## gaseous GaCp3, name: tris(cyclopentadienyl)gallium
ωB97M-V//ωB97X-D3(BJ) results
C 2p share of the extra electron's orbital in the relaxed anion: 35 %
Ga 4p share of the extra electron's orbital in the relaxed anion: 34 %
Ga 4s share of the extra electron's orbital in the relaxed anion: 25 %
root-mean-square radius of the extra electron's orbital in the relaxed anion: 2.5 Å

## gaseous Cu(acac)(py), name: (acetylacetonato)(pyridine)copper
ωB97M-V//ωB97X-D3(BJ) results
C 2p share of the extra electron's orbital in the relaxed anion: 69 %
N 2p share of the extra electron's orbital in the relaxed anion: 26 %
share of the extra electron's orbital in the relaxed anion that lies outside the free atoms' occupied shells: 4 %
root-mean-square radius of the extra electron's orbital in the relaxed anion: 2.1 Å